Calculations on a (100)-oriented orthorhombic Ba1 Sn1 surface [Cmcm, no. 63] (film 8.1 angstroms in thickness) with MS2 yield an E_vac − E_F of 3.20 eV.